First-principles data

Compound & Symmetry & System & Method & Result \\
\hline
InGa$_{3}$N$_{3}$Sb & Pmm2, no. 25 & +1.6% [100] uniaxial strain & GFN1-xTB (tight binding) & strain-induced change in total energy 0.776 meV/atom; uniaxial normal stress (compression negative) 0.734 GPa \\
WC-type molybdenum monophosphide & - & (0001) plane strained biaxially by -2.25% & CHGNet 0.3.0 (machine-learned potential) & strain-induced change in total energy 7.066 meV/atom; mean in-plane normal stress in the tension-positive convention -3.349 GPa \\
SnSi2Ge3 & I-4m2 & +3.6% shear strain between [100] and [001] & MACE-MPA-0 (machine-learned potential) & strain-induced change in total energy 3.272 meV/atom; shear stress component 1.224 GPa \\
HfNbCN & P4/mmm, no. 123 & +1.5% biaxial strain in (001), no Poisson relaxation & SevenNet-0 (machine-learned potential) & strain-induced change in total energy 11.52 meV/atom; mean in-plane normal stress in the tension-positive convention 10.18 GPa \\
monoclinic GaAlO$_{3}$ & - & +2.4% biaxial strain in (010), no Poisson relaxation & PET-MAD-S 1.6 (machine-learned potential) & strain-induced change in total energy 16.25 meV/atom; mean in-plane normal stress in the tension-positive convention 10.48 GPa \\
B$_{4}$SbP$_{3}$ & P$\bar{4}$3m, no. 215 & (110) plane strained biaxially by +1% & PET-OMat-S (machine-learned potential) & strain-induced change in total energy 2.730 meV/atom; mean in-plane normal stress in the tension-positive convention 3.239 GPa \\
zinc-blende cadmium(II) telluride & - & (001) plane strained biaxially by -1.5% & PET-OMAD-S (machine-learned potential) & strain-induced change in total energy 1.953 meV/atom; mean in-plane normal stress in the tension-positive convention -0.603 GPa \\
CoNiSi$_{4}$ & R$\bar{3}$m, no. 166 & +2% biaxial strain in (10$\bar{1}$0), no Poisson relaxation & GFN1-xTB (tight binding) & strain-induced change in total energy 9.193 meV/atom; mean in-plane normal stress in the tension-positive convention 4.796 GPa \\
MgSc$_{2}$C$_{2}$ & P$\bar{6}$m2, no. 187 & +1% biaxial strain in (0001), no Poisson relaxation & MACE-MPA-0 (machine-learned potential) & strain-induced change in total energy 2.264 meV/atom; mean in-plane normal stress in the tension-positive convention 2.352 GPa \\
ordered Hf$_{0.25}$Zr$_{0.75}$O$_{2}$ & P1, no. 1 & +3% [001] uniaxial strain & MACE-MPA-0+D3(BJ) (machine-learned potential) & strain-induced change in total energy 6.714 meV/atom; uniaxial normal stress (compression negative) 6.441 GPa \\
ordered Mg$_{0.5}$Zn$_{0.5}$O & P3m1, no. 156 & (0001) plane strained biaxially by +1% & PBE+D3 & strain-induced change in total energy 1.215 meV/atom; mean in-plane normal stress in the tension-positive convention 1.861 GPa \\
PtH$_{4}$ & I4$_{1}$md, no. 109 & (001) plane strained biaxially by -1% & PET-OMAD-S (machine-learned potential) & strain-induced change in total energy 0.403 meV/atom; mean in-plane normal stress in the tension-positive convention -0.812 GPa \\
CaMgZn4As4 & P2/m & +0.75% shear strain between [100] and [010] & PBEsol & strain-induced change in total energy 0.077 meV/atom; shear stress component 0.169 GPa \\
ordered Ga$_{0.6}$Al$_{0.4}$As$_{0.8}$Sb$_{0.2}$ & R3m, no. 160 & (0001) plane strained biaxially by -1.6% & PBEsol & strain-induced change in total energy 5.794 meV/atom; mean in-plane normal stress in the tension-positive convention -2.405 GPa \\
high-temperature clinoenstatite (magnesium metasilicate) & C2/c, no. 15 & (010) plane strained biaxially by +0.5% & rigid-ion Morse (force field) & strain-induced change in total energy 0.352 meV/atom; mean in-plane normal stress in the tension-positive convention 1.043 GPa \\
Zr$_{3}$N$_{2}$O$_{3}$ & Cmc2$_{1}$, no. 36 & +2.25% biaxial strain in (001), no Poisson relaxation & PBEsol & strain-induced change in total energy 18.94 meV/atom; mean in-plane normal stress in the tension-positive convention 9.169 GPa \\
ordered In$_{0.4}$Ga$_{0.4}$Al$_{0.2}$As & R3m, no. 160 & +1% [1$\bar{1}$00] uniaxial strain & PBE & strain-induced change in total energy 0.632 meV/atom; uniaxial normal stress (compression negative) 0.824 GPa \\
niobium monophosphide (NbP) & I4$_{1}$md, no. 109 & (001) plane strained biaxially by -1% & MS2 & strain-induced change in total energy 4.086 meV/atom; mean in-plane normal stress in the tension-positive convention -3.841 GPa \\
antimonic oxide (Sb$_{2}$O$_{5}$) & P2$_{1}$/c, no. 14 & +1.6% biaxial strain in (100), no Poisson relaxation & PBEsol & strain-induced change in total energy 6.373 meV/atom; mean in-plane normal stress in the tension-positive convention 5.320 GPa \\
SiH & P$\bar{3}$m1, no. 164 & (0001) plane strained biaxially by -1% & PET-MAD-S 1.6+D3(BJ) (machine-learned potential) & strain-induced change in total energy 1.356 meV/atom; mean in-plane normal stress in the tension-positive convention -1.317 GPa \\
ordered SrHf$_{0.5}$Ti$_{0.5}$O$_{3}$ & I4/m, no. 87 & (001) plane strained biaxially by +0.75% & PBE & strain-induced change in total energy 1.102 meV/atom; mean in-plane normal stress in the tension-positive convention 2.098 GPa \\
Fe$_{5}$Co$_{2}$ & Fmmm, no. 69 & +2.4% biaxial strain in (001), no Poisson relaxation & EAM (force field) & strain-induced change in total energy 16.39 meV/atom; mean in-plane normal stress in the tension-positive convention 8.942 GPa \\
cobaltous chloride (CoCl$_{2}$) & - & sheet, uniaxial strain ε$_{xx}$ = +4%, x ∥ shortest lattice vector & SevenNet-0 (machine-learned potential) & strain-induced change in total energy 6.243 meV/atom; 2D uniaxial stress σ (positive in tension) 1.371 N/m \\
W$_{3}$Ru & P2/m, no. 10 & shear strain of +3.6% between the [010] and [100] directions & PET-OMat-S (machine-learned potential) & strain-induced change in total energy 6.857 meV/atom; shear stress component 3.865 GPa \\
MgZnIn4O8 & F-43m & -1% biaxial strain in the (001) plane & PET-OMat-S (machine-learned potential) & strain-induced change in total energy 1.386 meV/atom; mean in-plane normal stress in the tension-positive convention -1.746 GPa \\
Si2N2O & Cmc21 & +3.6% biaxial strain in the (010) plane & MACE-MPA-0 (machine-learned potential) & strain-induced change in total energy 34.17 meV/atom; mean in-plane normal stress in the tension-positive convention 12.21 GPa \\
2H-gallium monophosphide & - & (10$\bar{1}$0) plane strained biaxially by +1% & PBEsol & strain-induced change in total energy 2.075 meV/atom; mean in-plane normal stress in the tension-positive convention 1.807 GPa \\
ordered In$_{0.5}$Al$_{0.5}$GaAsBi & Pm, no. 6 & shear strain of +1.2% between the [001] and [010] directions & PBEsol & strain-induced change in total energy 0.306 meV/atom; shear stress component 0.283 GPa \\
HfNF & F-43m & -3.6% uniaxial strain along [111] & LDA & strain-induced change in total energy 8.185 meV/atom; uniaxial normal stress (compression negative) -6.657 GPa \\
Fe$_{3}$CoB$_{4}$ & Pm, no. 6 & (001) plane strained biaxially by -2.25% & PET-OMat-S (machine-learned potential) & strain-induced change in total energy 11.27 meV/atom; mean in-plane normal stress in the tension-positive convention -10.26 GPa \\
ordered Ba$_{2}$Mg$_{0.5}$Zn$_{0.5}$As$_{2}$ & I222, no. 23 & -2.25% biaxial strain in (001), no Poisson relaxation & PBE & strain-induced change in total energy 9.719 meV/atom; mean in-plane normal stress in the tension-positive convention -2.249 GPa \\
Pb3Zn2SeTe4 & C2/m & +1.6% uniaxial strain along [100], other dimensions held & PET-MAD-S 1.6 (machine-learned potential) & strain-induced change in total energy 0.662 meV/atom; uniaxial normal stress (compression negative) 0.401 GPa \\